First-principles data

Compound & System & Method & Isotropic hyperfine constant a of the ¹H nucleus [MHz] & Axial component b of the ¹H hyperfine tensor (with A∥ = a + 2b) [MHz] & Voronoi spin population of the atom [electrons] \\
\hline
wurtzite AlN & Zn_Al-H_i pair, charge +1, spin 1/2, about Cs symmetry, nucleus: H with 1 N at 1.01 Å and 1 Zn at 1.85 Å, part of the defect, 2.64 Å from the atom with the most spin & DD-PBE0 on HSE06 geometries & 2.41 & 1.76 & -0.004 \\